NiPtAl2 (Fm-3m) by HSE12s => DOS within ~0.2 eV of E_F 0.281 states/eV per atom, ⟨v_F⟩ 10.88 10⁵ m/s, modulus of rigidity (Hill average) 52.24 GPa, Young's modulus (Voigt–Reuss–Hill average) 143.4 GPa, C11 214.1 GPa, C12 175.4 GPa
GaBAs2 (P-4m2), at 12 GPa by HSE06 => calculated energy gap 1.0 eV